Within derived from the RPA on formation and cohesion (on PBEsol's orbitals), KNa₅Bi₂ [#123] is found to have a random-phase approximation (RPA) formation energy E_f normalized per Na atom of -0.76 eV.